{"formula": "t-Hf₀.₅Zr₀.₅O₂ (101) slab in vacuum (P42/nmc, 3 cation layers)", "case": "(hkl) relative to a 3.6 Å × 3.6 Å × 5.2 Å cell, planes alternately Hf and Zr, in-plane lattice parameters relaxed, areas from the bulk cut, adsorbate-free", "xc": "r2SCAN+rVV10", "remark": "the same calculation in HSE06 missed its lab check; the k-mesh can miss a band edge", "ionization energy from the bulk VBM at the surface with the higher vacuum level [eV]": 7.60, "ionisation potential from the bulk valence band maximum at the lower-vacuum-level face [eV]": 7.58}
{"formula": "a free-standing (110) film of 6 cation layers cut from rutile (P42/mnm) TiO2", "case": "2×1 cell, bare, doped with 2 Lu for Ti and 1 O vacancy per 38 Å² cell, dopants in the middle layers", "xc": "r2SCAN+rVV10", "remark": "not checked against measurements; the k-mesh can miss a band edge; 4f levels left out", "E_vac − E_VBM at the surface with the higher E_vac [eV]": 7.80, "lower of the two faces' vacuum levels minus the valence band edge energy [eV]": 6.89, "depth of the conduction band minimum below the higher of the two surface vacuum levels [eV]": 6.18, "E_EA on the low-vacuum-level side of the slab [eV]": 5.27, "theoretical band-gap energy (counting any surface states) [eV]": 1.62}
{"formula": "isolated slab with 6 metal-atom layers built from bulk P21/c HfO₂ in the (1̄11) orientation", "case": "with 2 H2O taken up on each face, doped with 1 Si for Hf per 44 Å² cell, dopants in the middle layers", "xc": "r2SCAN+rVV10", "remark": "not checked against measurements; sensitive to the arrangement of H; the k-mesh can miss a band edge", "E_vac − E_VBM at the surface with the higher E_vac [eV]": 6.42, "lower of the two faces' vacuum levels minus the valence band edge energy [eV]": 6.36, "depth of the conduction band minimum below the higher of the two surface vacuum levels [eV]": 1.82, "E_EA on the low-vacuum-level side of the slab [eV]": 1.76, "theoretical band-gap energy (counting any surface states) [eV]": 4.60}
{"formula": "freestanding anatase (I41/amd) TiO₂ (100) slab with 8 cation layers", "case": "2×1 cell, 2 × (O → 2 Cl) on each face, 72 Å² cell", "xc": "one-shot HSE06 on r2SCAN+rVV10 orbitals and geometries", "remark": "this method missed its lab check; the k-mesh can miss a band edge", "ionization energy from the bulk VBM averaged over both surfaces [eV]": 9.50}
{"formula": "a free-standing (010) film of 9 cation layers cut from θ (C2/m) Al2O3", "case": "indexed on a 11.8 × 2.9 × 5.6 Å cell, bare", "xc": "r2SCAN+rVV10", "remark": "not checked against measurements; the k-mesh can miss a band edge", "E_vac − E_VBM averaged over both surfaces [eV]": 7.29, "average electron affinity (EA) of the top and bottom surfaces [eV]": 3.59, "theoretical band-gap energy (counting any surface states) [eV]": 3.70}
{"formula": "t-ZrO₂ (001) slab in vacuum (P42/nmc, 2 cation layers)", "case": "Miller indices referred to a 3.6 × 3.6 × 5.2 Å cell, 2 H₂O adsorbed per 26 Å² surface cell on each side", "xc": "one-shot HSE06 on r2SCAN+rVV10 orbitals and geometries", "remark": "not checked against measurements; it may have no barrier to the lower form; sensitive to the arrangement of H; only metastable; the k-mesh can miss a band edge", "E_vac − E_VBM at the surface with the higher E_vac [eV]": 6.62, "lower of the two faces' vacuum levels minus the valence band edge energy [eV]": 6.00, "depth of the conduction band minimum below the higher of the two surface vacuum levels [eV]": 1.20, "E_EA on the low-vacuum-level side of the slab [eV]": 0.58}